LaAuO3 [Pbcm] by TASK => computed TASK band gap indirectness (E_dir − Eg) 0.01 eV
Cu2MgSiSe4 [I-42m] by TASK => computed TASK band gap indirectness (E_dir − Eg) 0.00 eV
CaSiO3 [C2/c] by TASK => computed TASK band gap indirectness (E_dir − Eg) 0.00 eV
columbite-type ZrTi2O6 by TASK => computed TASK band gap indirectness (E_dir − Eg) 0.00 eV
Ruddlesden–Popper Sr3Ti2O7 [I4/mmm] by TASK => computed TASK band gap indirectness (E_dir − Eg) 0.26 eV
FeSi4P4 [P1] by TASK => computed TASK band gap indirectness (E_dir − Eg) 0.26 eV
Zn3InGaO6 [R3m] by TASK => computed TASK band gap indirectness (E_dir − Eg) 0.00 eV
HoCuS2 [Pnma] by TASK (remark: 4f levels left out) => computed TASK band gap indirectness (E_dir − Eg) 0.07 eV